DFT results

Within rev-vdW-DF2, NiCp adsorbed on Al/Ni-terminated NiAl(110) precovered with 3.2 I per nm² (0.94 nm² cell) is found to have a shortest Ni-Ni bond length at the adsorbate/surface interface of 2.41 Å, a nearest-neighbour Ni_ads–Al_surf distance of 2.48 Å, an adsorbate Ni–C bond length of 2.11 Å and a r(C–C) within the adsorbate of 1.43 Å.
CHNH2(a) → CHNH(a) + H(a) on the Si-terminated (112) face of the tetragonal polymorph of WSi2 was studied in RPBE//rev-vdW-DF2 (remark: not checked against measurements; the surface itself rearranges), where its reaction energy E_rxn, non-interacting separate adsorbates equals -0.32 eV.
CH on Mo(111) (1.2 nm² cell) was studied in RPBE//rev-vdW-DF2 (remark: the surface itself rearranges), where its mean reaction energy per adsorbate for forming the adlayer from CH4(g) and H2(g), at 13.3 nm⁻² equals 1.64 eV.
Within ωB97M-V//ωB97X-D3(BJ), the gas-phase dissociative ionization e⁻ + AlMe(PH3) → AlMe + PH3⁺ + 2 e⁻ (remark: not checked against measurements) is found to have a thermochemical onset at 0 K of 9.93 eV.